DFT results

* Bi2O2Se (space group I4/mmm), Cd substituting for Bi, 1 in 10: rev-vdW-DF2 (remark: doubtful: a missing or small moment may come from starting with too little spin, or none) calculated widest gap near the Fermi level 0.875 eV
* hexagonal AuIn (space group P6_3/mmc), Hg-for-In substitution (Hg_In), 1 in 16: DFT (PBEsol) density of states within about 0.4 eV of the Fermi level 0.417 states/eV per atom
* V2Ni3 (space group Cmcm): MEAM (force field) (remark: without LO-TO splitting) highest zone-center phonon 359 cm⁻¹
* FeRhCoGa (space group F-43m): DFT (r2SCAN) largest spin moment on one atom 3.221 μB
* tetragonal La8Rh5Ag (space group I-4), Cu-for-Rh substitution (Cu_Rh) (site 2 of 2), 1 in 10: r2SCAN+SOC (remark: doubtful: it includes the strain energy of another functional's geometry) substitution energy 1.65 eV
* rhombohedral KErTe2 (11-20) surface (space group R-3m), 4.4 Å film: PET-OMat-S (machine-learned potential) surface energy 0.28 J/m²
* tetragonal K2HgSnTe4 (space group I-42m): evGW@r2SCAN calculated band gap 1.68 eV
* tetragonal Ta2MoO6 (space group P4_2/mnm): PET-MAD-S 1.6 (machine-learned potential) shear modulus (Hill average) 112.1 GPa, Young's modulus (Hill average) 289.8 GPa, elastic constant C11 313.6 GPa, elastic constant C12 231.2 GPa, elastic constant C13 150.1 GPa, elastic constant C33 406.8 GPa
* tetragonal Zr2FePd9 (space group P4/mmm), Ta-for-Zr substitution (Ta_Zr), 1 in 4: OFR2 (remark: doubtful: it includes the strain energy of another functional's geometry) substitution energy 1.29 eV
* MgCdZn2Se2S2 (space group Cm): MACE-MPA-0 (machine-learned potential) shear modulus (Hill average) 20.25 GPa, Young's modulus (Hill average) 53.87 GPa, highest zone-centre vibration of the computed cell 333.6 cm⁻¹, energy of mixing from MgCdZn2S4 and MgCdZn2Se4 in the R3m structure 7.562 meV/atom, Poisson's ratio (Hill average) 0.330, longitudinal speed of sound in a polycrystal 4.362 km/s
* orthorhombic WSi5C6 (space group Pmm2): BEEF-vdW density of states within about 0.4 eV of the Fermi level 0.204 states/eV per atom
* orthorhombic TiMoSiGe (space group Pmm2), Al-for-Ge substitution (Al_Ge), 1 in 8: PET-OMat-S (machine-learned potential) substitution energy 0.15 eV
* CoB2SnO6 (space group R-3), F substituting for O, 1 in 18: DFT (LDA) net spin moment of the cell 8 μB, largest spin moment on one atom 2.415 μB
* Zr3O, (11-20)-oriented slab, about 11 Å thick, with Ti for the outermost Zr: HISS calculated band gap 0.00 eV
* Cu3Au-type MnNi3, Ir-for-Ni substitution (Ir_Ni), 1 in 24: r2SCAN+rVV10 density of states within about 0.4 eV of the Fermi level 0.688 states/eV per atom, spin polarisation near the Fermi level -15.55 %, net spin moment of the cell 43.31 μB, largest spin moment on one atom 3.599 μB
* trigonal Sc3CoIn3Ge2 (space group P31m), Pb-for-Ge substitution (Pb_Ge), 1 in 6: DFT (r2SCAN) lattice constant a 7.104 Å, lattice constant c 4.050 Å, mean distance from the doped site to its 9 nearest neighbours 2.982 Å, change in volume per atom 2.457 %
* tetragonal MnFe2CoNi2 (space group P4mm): HSEsol magnetic moment 2.11 μB per atom
* hexagonal Y3CoAl3Sn2 (10-10) surface (space group P-62m), 12.4 Å film: hybrid DFT (HSE06) work function 3.48 eV
* orthorhombic InGaAl10Sb2As10 (space group Fmm2): DFT (r2SCAN) electron effective mass 0.32 electron masses
* WC-type MoC, Sn-for-Mo substitution (Sn_Mo), 1 in 18: r2SCAN+SOC (remark: doubtful: it includes the strain energy of another functional's geometry) substitution energy 5.42 eV
* KLiS (space group P63/mmc), (11-20) surface, 8.3 Å film: DFT (PBEsol) surface energy 0.51 J/m²
* orthorhombic Mg2HgSe2Te (space group Cmc2_1): DFT (r2SCAN) (remark: doubtful) electron effective mass 0.18 electron masses
* LaPtGe3 (space group Fmm2): MS0 density of states within about 0.4 eV of the Fermi level 0.270 states/eV per atom
* monoclinic SiO2 (001) surface (space group P2_1/c), 4.1 Å film: AM05 calculated band gap 5.92 eV; vs experiment: bulk SiO2 (quartz, P3121): band gap = 9.0 eV (approximate)
* hexagonal Ca3PdAl3Ge2 (10-10) surface (space group P-62m), 6.0 Å film: hybrid DFT (HSE06) work function 3.41 eV
* Co2Ag2Cu, (001)-oriented slab, about 11 Å thick (on the ordered crystal's own axes), with In for the outermost Ag: TM work function 4.18 eV
* Y3Cu2In3 (space group P31m), neutral Cu-on-In antisite, 24-atom cell: WC density of states within about 0.4 eV of the Fermi level 0.680 states/eV per atom
* tetragonal Y3Fe2B2N3 (100) surface (space group I4/mmm), 5.1 Å film: DFT (LDA) (remark: doubtful: it includes the strain energy of another functional's geometry) surface energy 2.87 J/m²
* monoclinic Ru3Co2Ni2 (010) surface (space group Cm), 3.9 Å film: DFT (PBEsol) mean distance to the nearest neighbour 2.378 Å, distance between the film's outermost nuclei 2.396 Å, shortest distance between two atoms 2.256 Å
* CrAl12, (001)-oriented slab, about 8 Å thick, with Ga for the outermost Al: hybrid DFT (HSE06) calculated band gap 0.00 eV
* tetragonal Ta2CrB2 (space group P4/mbm), C-for-B substitution (C_B), 1 in 12: DFT (r2SCAN) substitution energy 1.20 eV
* trigonal CdZn3Se2Te2 (space group P3m1), In-for-Cd substitution (In_Cd), 1 in 4: hybrid DFT (HSE06) (remark: doubtful: it includes the strain energy of another functional's geometry) substitution energy 1.11 eV